PBEsol run on SiO2 [P6222], +0.5% biaxial strain in the (0001) plane finished: lowest optical phonon frequency at Γ (imaginary shown as negative) = -56.38 cm-1
GFN1-xTB (tight binding) run on wurtzite Si0.5Ge0.5, uniaxial strain ∥ [1-100]: -2% finished: lowest optical phonon frequency at Γ (imaginary shown as negative) = 61.24 cm-1
PBEsol run on LiZnPTe4 [I-4] finished: lowest optical phonon frequency at Γ (imaginary shown as negative) = 30.73 cm-1
MACE-MPA-0 (machine-learned potential) run on SrHgPI [Pmm2], at the lattice parameters of SrHgPBr finished: lowest optical phonon frequency at Γ (imaginary shown as negative) = -28.22 cm-1